Calculated properties

We ran r²SCAN on BaZn₃Al₄ (space group P4/mmm) (cell parameters taken from CaZn₃Al₄) and found that its phonon-induced electrical resistivity parallel to the basal plane at room temperature is 7.026 μΩ-cm, its c-axis electron-phonon resistivity at room temperature is 31.54 μΩ-cm, its λ_ep is 0.258 and its electronic MFP λ_e (T = 300 K) is 17.55 nm.

We ran PBEsol on AlB2-type TaB2 (space group P6/mmm) and found that its phonon-induced electrical resistivity parallel to the basal plane at room temperature is 9.595 μΩ-cm, its c-axis electron-phonon resistivity at room temperature is 9.375 μΩ-cm, its λ_ep is 0.854 and its electronic MFP λ_e (T = 300 K) is 6.641 nm. Experimentally, it has a resistivity of 37.4 μΩ cm (298 K, probably sintered sample) and a resistivity of 37 μΩ cm (hexagonal).

We ran r²SCAN on LaCuP (space group P6₃/mmc) and found that its phonon-induced electrical resistivity parallel to the basal plane at room temperature is 48.55 μΩ-cm, its c-axis electron-phonon resistivity at room temperature is 92.84 μΩ-cm, its λ_ep is 0.475 and its electronic MFP λ_e (T = 300 K) is 3.033 nm.

When Nb₃W₂Mo₄ (space group P3̄m1) is calculated with r²SCAN, the phonon-induced electrical resistivity parallel to the basal plane at room temperature is 4.965 μΩ-cm, the c-axis electron-phonon resistivity at room temperature is 6.199 μΩ-cm, the λ_ep is 0.235 and the electronic MFP λ_e (T = 300 K) is 18.13 nm.